DFT results

Within PBE+D3(BJ), monoclinic NbMo₃S₄Se₄ [#6] is found to have a mean distance d_avg of the 6 nearest atoms from the Mo site of 2.480 angstrom. Within WC, PtPdSi [F-43m] (on the lattice of PtNiSi) is found to have a D(E) averaged from about 0.2 eV below to about 0.2 eV above EF of 0.425 states/eV per atom and an average band velocity magnitude at EF of 6.626 10⁵ m/s.